Calculated properties

| Crystal | Symmetry | Method | Result |
|---|---|---|---|
| Bi2OSe2 | P4/nmm | r2SCAN+rVV10 | ΔH_f -0.7 eV atom⁻¹ |
| TaMgN2 | I4_1/amd, #141 | r2SCAN | mean atomic volume 10 Å³/atom |